DFT results

rVV10 gives monoclinic ScSbSeTe2 (C2/m) a bulk modulus of 31 GPa.
DFT-PBEsol gives tetragonal ZrV2B2 (I4/mmm) a bulk modulus of 223 GPa.
DFT (r2SCAN) gives cubic Ta4Pt4AlIn3 (P-43m) a bulk modulus of 179 GPa.
MACE-MPA-0 (machine-learned potential) predicts that trigonal Co5Ag2Cu (P3m1) has a bulk modulus of 141 GPa.
hybrid DFT (HSE06) predicts that BaSrTi2O6 (R3m) has a bulk modulus of 125 GPa.
SevenNet-0+D3(BJ) (machine-learned potential) predicts that monoclinic In6PSb5 (C2) has a bulk modulus of 43 GPa.
PET-OMat-S+D3(BJ) (machine-learned potential) predicts that monoclinic Mg4Zn4TeSe7 (Pm) has a bulk modulus of 53 GPa.
PET-OMAD-S (machine-learned potential) predicts that monoclinic Zn2Si2AsP3 (C2) has a bulk modulus of 85 GPa.
DFT-PBEsol gives monoclinic YHOS (P21/m) a bulk modulus of 74 GPa.
rVV10 predicts that monoclinic Pd2SeS3 (Pc) has a bulk modulus of 44 GPa.
MACE-MPA-0 (machine-learned potential) gives monoclinic In3TiSn2O6 (C2/m) a bulk modulus of 96 GPa.
DFT-PBEsol predicts that Pt8Sb (I4/mmm) has a bulk modulus of 256 GPa.
DFT (r2SCAN) predicts that trigonal BaBeAsH (P3m1) has a bulk modulus of 57 GPa.
DFT-PBEsol predicts that FrAt (Pm-3m) has a bulk modulus of 12 GPa.
SevenNet-0 (machine-learned potential) gives monoclinic Cd2TaNbO7 (Cm) a bulk modulus of 87 GPa.
DFT (r2SCAN) gives BaCa2Zn11 (Immm) a bulk modulus of 58 GPa.
DFT-PBEsol predicts that tetragonal Zr4CoGa (P4/mcc) has a bulk modulus of 118 GPa.
hybrid DFT (HSE06) gives orthorhombic ZrIrGe (Pnma) a bulk modulus of 205 GPa.
DFT (r2SCAN) gives orthorhombic CaCuBi (Pnma) (remark: doubtful: it relaxed to a cell whose proportions differ from the given one's by over 8%) a bulk modulus of 50 GPa.
DFT (r2SCAN) predicts that hexagonal Cr2WMoN4 (P-6m2) has a bulk modulus of 364 GPa.
DFT-PBEsol gives orthorhombic Zr2Ag2In3Sn (Fmmm) a bulk modulus of 102 GPa.
PET-OMat-S (machine-learned potential) predicts that monoclinic PtCd3Ag (Cm) has a bulk modulus of 82 GPa.
DFT-PBEsol gives orthorhombic Pd2NiPt3Si4 (Amm2) a bulk modulus of 208 GPa.
MACE-MPA-0 (machine-learned potential) predicts that trigonal NaPdO6I (P312) has a bulk modulus of 45 GPa.
DFT-PBEsol predicts that orthorhombic YMoN3 (Ama2) has a bulk modulus of 136 GPa.
PET-OMat-S (machine-learned potential) predicts that hexagonal LaNiGe (P63/mmc) has a bulk modulus of 83 GPa.
MACE-MPA-0 (machine-learned potential) gives Cd4O2SeS (I-4) a bulk modulus of 68 GPa.
DFT (r2SCAN) gives triclinic Al2Ga4P5As (P1) a bulk modulus of 86 GPa.
SevenNet-0 (machine-learned potential) predicts that Zr2TeSe (Pmc21) has a bulk modulus of 90 GPa.
hybrid DFT (HSE06) predicts that tetragonal RbK2OCl (P4/mbm) has a bulk modulus of 20 GPa.
PET-OMAD-S (machine-learned potential) gives monoclinic BaCaWO3F4 (Cc) a bulk modulus of 50 GPa.
PET-OMAD-S (machine-learned potential) gives monoclinic KAlTe2 (C2/c) a bulk modulus of 14 GPa.